DFT results

| Formula | Symmetry | System | Functional | Remark | Quadrupole coupling eQVzz/h of ⁶⁹Ga [MHz] | Net spin on the atom (in its Voronoi cell) [electrons] |
|---|---|---|---|---|---|---|
| wurtzite GaN | P6₃mc | B-N pair (B_Ga–Nᵢ), charge 0, spin 1/2, about Cs symmetry, nucleus: Ga with 4 N at 1.91 to 2.01 Å, 2.41 Å from the atom with the most spin, mean of 2 alike | DD-PBE0 on HSE06 geometries | - | 34.7 | 0.018 |
| indium gallium zinc oxide (InGaZnO₄) | P2/m | N-Zn pair (N_O–Zn_Ga), Ga and Zn ordered in rows, charge +1, spin 1/2, on the O site with 2 Ga and 2 Zn at a mean 1.99 Å, about Cs symmetry, nucleus: Ga with 3 O at 1.84 Å and 1 N at 1.88 Å, 1.88 Å from the atom with the most spin | DD-PBE0 on HSE06 geometries | this charge is never the stable one | 16.1 | 0.001 |
| β-Ga₂O₃ | C2/m | Ni substitutional on Ga (Ni_Ga), charge -1, spin 1, on the Ga site with 6 O at a mean 2.00 Å, about Cs symmetry, nucleus: Ga with 4 O at 1.80 to 1.88 Å, 3.35 Å from the atom with the most spin, mean of 2 alike | PBEsol on HSE06 geometries | - | 18.9 | 0.005 |